Simulation summary

alpha-quartz SiO2
functional: DFT-r2SCAN
bulk modulus B0: 38 GPa
lab value: bulk modulus = 38 GPa (α-quartz)